Simulation summary

- cubic BaBi₃ (space group Pm-3m), r2SCAN-relaxed structure: PBEsol + Boltzmann transport with a constant mean free path (remark: not checked against measurements; without dispersion, so weakly bound layers or chains may lie too far apart; the lattice has imaginary phonons at 295 K in one or more functionals) transverse orbital magnetoresistance Δρ/ρ at Bλ = 100 T nm (averaged over three axes) 2.0 %, transverse orbital magnetoresistance Δρ/ρ at Bλ = 1000 T nm (averaged over three axes) 45 %, longitudinal orbital MR (three-axis average, field × mean free path = 100 T nm) 0.82 %, longitudinal orbital MR (three-axis average, field × mean free path = 1000 T nm) 14 %
- tetragonal Hf₂Si (dihafnium silicide) (space group I4/mcm), r2SCAN-relaxed structure: r2SCAN + Boltzmann transport with a constant mean free path (remark: not checked against measurements) transverse orbital magnetoresistance Δρ/ρ at Bλ = 100 T nm (averaged over three axes) 2.4 %, transverse orbital magnetoresistance Δρ/ρ at Bλ = 1000 T nm (averaged over three axes) 63 %, longitudinal orbital MR (three-axis average, field × mean free path = 100 T nm) 0.86 %, longitudinal orbital MR (three-axis average, field × mean free path = 1000 T nm) 15 %